First-principles data

1. Y2Pd2In (P4/mbm): DFT (PBEsol) DOS near EF (about ±0.4 eV) 0.590 states/eV per atom